AM05 predicts that the (1 0 0) surface plane of Ba$_{4}$Sr$_{4}$Ca$_{5}$ (#87) (22.2 Å film) (remark: doubtful: it includes the strain energy of another functional's geometry) has a surface energy of 0.58 J/m².

HSE12 predicts that the (1 0 0) surface plane of Na$_{3}$GaI$_{4}$ (#139) (16.0 Å film) has a calculated smallest direct gap of 3.283 eV.

r²SCAN gives AgCu$_{4}$ (#129) (remark: doubtful: it relaxed to a cell whose proportions differ from the given one's by over 8%) a density of states within about 0.2 eV of the Fermi level of 0.295 states/eV per atom.

r2SCAN+SOC gives Mg$_{2}$HfGa$_{5}$ (#12) (remark: doubtful) a density of states within about 0.4 eV of the Fermi level of 0.336 states/eV per atom.

r²SCAN gives a neutral iridium-site vacancy (14-fold site) in V$_{3}$Ir$_{4}$Al$_{8}$ (#221) (30-atom cell) (remark: doubtful: the run may have ended in a false, metastable or unconverged electronic or spin state) a density of states within about 0.4 eV of the Fermi level of 0.439 states/eV per atom, a spin polarisation near the Fermi level of 18.08 %, a net spin moment of the cell of 4.185 μB and a largest spin moment on one atom of 0.810 μB.

LDA predicts that Sb substituting for Sn in Na2ZnSn2S6 (Fdd2) (1 in 8) (remark: doubtful: it includes the strain energy of another functional's geometry) has a substitution energy of 1.25 eV.

r²SCAN gives a neutral phosphorus-site vacancy (site 1 of 4) in In$_{6}$P$_{4}$AsSb (#5) (36-atom cell, from the pure elements) a defect formation energy of 2.74 eV.

HSE gives gallium replacing germanium in WMoGeSi$_{3}$ (#63) (16.7% Ga) a density of states within about 0.4 eV of the Fermi level of 0.144 states/eV per atom.